DFT results

- non-crystalline In-Zn oxide of metal composition In:Zn = 2:1, 13 non-hydroxyl O atoms (those within 4 Å of the defect) at interstitial H (charge -1; as a hydroxyl; nearest metals In at 2.4 Å, In at 2.5 Å, Zn at 2.6 Å, In at 2.7 Å and In at 2.8 Å): DFT-r2SCAN (remark: not checked against measurements; a learned potential made the glass; it may ionize in a larger cell; metals trap two of the electrons, and in HSE06 such forms are almost never as stable as charge +1; includes a lasting rearrangement of the glass; without the cell's charged background, about 0.2 eV higher per unit of positive charge) average O 1s XPS binding-energy shift (initial-state approximation, referenced to the same atoms without the defect) -0.02 eV